First-principles data

1. cubic Sr2RuAlO6 (space group Fm-3m), +1.5% biaxial strain in the (001) plane: GGA-PBEsol (remark: not the ground state) net magnetization 0.26 μB/atom
2. orthorhombic ordered EuS0.25Se0.5Te0.25 (space group Cmmm): LDA+U net magnetization 3.50 μB/atom
3. tetragonal GdScCu2O2Te2 (space group P4mm): GGA-PBEsol net magnetization 0.88 μB/atom
4. infinite-layer LaNiO2: optB88-vdW net magnetization 0.00 μB/atom